Calculated properties

Calculations on ZnWO3(TeO3) (P3) with r²SCAN yield a density of 6.61 g cm⁻³, an E_compound − E_competing phases of 76 meV per atom and a cohesion energy of 4.90 eV/atom.
Calculations on tetragonal Nb₄BeTe₂Cl₂ (I4/mmm) with r2SCAN+rVV10 yield an enthalpy of formation of -0.79 eV/atom.
With r2SCAN+rVV10, we obtain for hexagonal Cd₃K₂CsAs₃ (P6₃/mcm) a net spin moment of 0.00 μ_B/atom.
With HSE, we obtain for Cs2MgMnF6 (P4/mmm) a volume per atom of 15.7 A^3/atom.
Calculations on FeF5 (Cmcm) with r2SCAN+U yield a net spin moment of 0.00 μ_B/atom.
Calculations on α-chromium oxide hydroxide (R3m) with PBE+U yield an enthalpy of formation of -1.95 eV/atom. In experiments on CrO(OH) (phase not stated), the formation enthalpy is -1.94 eV/atom (298 K).
Calculations on orthorhombic SrAl₂S₄ (strontium thioaluminate) (Cccm) with HSE yield a calculated band-gap energy of 5.00 eV.
With r2SCAN+rVV10, we obtain for monoclinic NbOCl₂ (niobium oxydichloride) (P2₁/c) a volume per atom of 20.1 A^3/atom.
With GGA-PBE, we obtain for C15 YIr2 (Fd-3m) a density of 14.44 g cm⁻³, an E_compound − E_competing phases of -153 meV per atom, a cohesion energy of 7.09 eV/atom and a DOS at E_F of 0.56 per eV per atom.
With HSE, we obtain for tetragonal CdCu₂Cl₄ (P4̄2m) a net spin moment of 0.00 μ_B/atom.
With PBEsol+U+V, we obtain for monoclinic NiCsO₂ (C2/c) (element: Ni) an average Hubbard interaction ⟨U⟩ by the linear-response (LR) method of 8.94 eV, a linear-response inter-site V averaged over the ligands of 1.23 eV and a d-state share of the valence band edge calculated with PBEsol+U+V of 5 %.
Calculations on hexagonal AlSrSi (P6̄m2) with GGA-PBE yield a calculated band-gap energy of 0.00 eV. Experiment gives AlSrSi (phase not stated) a band gap of 0 eV (a metal, no gap).
With GGA-PBE, we obtain for CsHo2CuSe4 (Cmcm) a density of 6.37 g cm⁻³ and an E_compound − E_competing phases of 18 meV per atom.
Calculations on rhombohedral AsF₃ (arsenic(III) fluoride) (R3m) with rev-vdW-DF2 yield an enthalpy of formation of -2.18 eV/atom.
Calculations on tetragonal RhTi₂ (I4/mcm) with r²SCAN yield a volume per atom of 16.6 A^3/atom.
Calculations on tetragonal AuCuCs₂Br₆ (P4/mmm) with r2SCAN+rVV10 yield a density of 5.32 g cm⁻³, an E_compound − E_competing phases of 14 meV per atom, a cohesion energy of 2.91 eV/atom and a DOS at E_F of 0.07 per eV per atom.